Calculated properties

formula & system & theory & remark & ionization potential change ΔI compared with the bare slab (bulk valence band top to vacuum level, both faces averaged) [eV] \\
\hline
a free-standing (011) film of 8 cation layers cut from polar orthorhombic (Pca21) HfO2 & polar axis c, with 1 × (O replaced by N on the positive face and H⁺ added on the negative face) per 37 Å² cell & r2SCAN+rVV10 & not checked against measurements; the bare film is only metastable; sensitive to the arrangement of H & -0.04 \\